When CsRbAuSb (space group P21/m) is calculated with HSE06 hybrid DFT, the computed band gap is 1.51 eV.